Computed values

Ti3Mo2Ni (P4/mmm) | PBEsol | resistivity times mean free path, ρλ (in the basal plane) 6.274 10⁻¹⁶ Ω m² | resistivity times mean free path, ρλ (along c) 12.11 10⁻¹⁶ Ω m² | Poisson's ratio (Hill average) 0.403 | longitudinal speed of sound in a polycrystal 5.545 km/s | transverse speed of sound in a polycrystal 2.239 km/s | elastic Debye temperature 308.8 K
VZn2 (P6/mmm) | r2SCAN (remark: not the ground state; doubtful) | resistivity times mean free path, ρλ (in the basal plane) 46.55 10⁻¹⁶ Ω m² | resistivity times mean free path, ρλ (along c) 8.926 10⁻¹⁶ Ω m²
CdHfZn (I4mm) | r2SCAN+rVV10 | resistivity times mean free path, ρλ (in the basal plane) 9.404 10⁻¹⁶ Ω m² | resistivity times mean free path, ρλ (along c) 24.92 10⁻¹⁶ Ω m²
SrLaAg2Ga2 (P-3m1) | PBEsol | resistivity times mean free path, ρλ (in the basal plane) 13.52 10⁻¹⁶ Ω m² | resistivity times mean free path, ρλ (along c) 14.68 10⁻¹⁶ Ω m² | Poisson's ratio (Hill average) 0.324 | longitudinal speed of sound in a polycrystal 3.288 km/s | transverse speed of sound in a polycrystal 1.678 km/s | elastic Debye temperature 194.0 K